First-principles data

With DFT-PBEsol, we obtain for LiBiCr4O8 (I-4m2) (+1.2% uniaxial strain along [100]) a net magnetization of 0.00 μB per atom.